Simulation summary

A complex of magnesium on the gallium site and magnesium on the gallium site in wurtzite gallium nitride in P63mc (Q = -1, S = 1/2, point group ~Cs) was studied in PBEsol on HSE06 geometries, where its net spin on all the Ga atoms equals 0.00 electrons, its net spin on all the Mg atoms equals 0.02 electrons and its net spin on all the N atoms equals 0.98 electrons.